First-principles data

2H-GaCuO2 (space group P63/mmc), (10-10) surface, 5.2 Å film / SevenNet-0 (machine-learned potential) / surface energy: 0.55 J/m²